transition-state theory with Eckart tunneling on ωB97M-V//ωB97X-D3(BJ) gives the gas-phase protolysis MoH2(EtCp)2 + N2H4 → MoH(NH2NH)(EtCp)2 + H2 (remark: this method missed its lab check on rates) a log10 of the reaction efficiency k/k$_{coll}$ at 100 °C in the high-pressure limit of -40.4, a log10 of the reaction efficiency k/k$_{coll}$ at 200 °C in the high-pressure limit of -33.1, a log10 of the reaction efficiency k/k$_{coll}$ at 300 °C in the high-pressure limit of -28.3 and a log10 of the reaction efficiency k/k$_{coll}$ at 400 °C in the high-pressure limit of -24.9.